Within HSE06 hybrid DFT, Ar_i in cubic dysprosium oxide (remark: the guest may have taken a host atom's site; this charge state isn't settled) is found to have a shortest Ar–Dy separation, defect charge +1 of 2.53 Å.